{"formula": "MoCoNiSi3", "sg": "Pm", "xc": "DFT-r2SCAN", "density ρ [g/cc]": 6.120, "mean nearest-neighbor separation [Å]": 2.325, "unit cell dimension a [Å]": 6.577, "lattice parameter b [Å]": 3.789, "lattice parameter c [Å]": 6.849, "angle between the a and c axes of the conventional cell [°]": 108.7}
{"formula": "Nb3WMo6", "sg": "P21/m", "case": "(100) slab, 15.0 Å film", "xc": "DFT-HSE06", "remark": "doubtful: it includes the strain energy of another functional's geometry", "E_surf [J m⁻²]": 3.3}
{"formula": "BaNi3", "sg": "R-3m", "case": "(11-20) slab, 10.2 Å film", "xc": "HISS", "remark": "doubtful: the cells may be in different spin or electronic states, so their differences needn't come from the stated change", "density of states within about 0.2 eV of the Fermi energy [states/eV per atom]": 0.474}
{"formula": "MgZnSn3O8", "sg": "Cm", "case": "neutral vacancy on the Sn sublattice (V_Sn) (site 1 of 2), 26-atom cell", "xc": "PBE0", "calculated widest band gap in the vicinity of the Fermi level [eV]": 2.718, "calculated occupied-unoccupied gap [eV]": 2.718, "M_tot per cell [μB]": 4, "largest atomic spin magnetic moment [μB]": 0.852}